DFT results

Q: What does PBE give for Al₂YLaO₆ (space group Imm2)?
A: The formation energy is -3.27 eV/atom.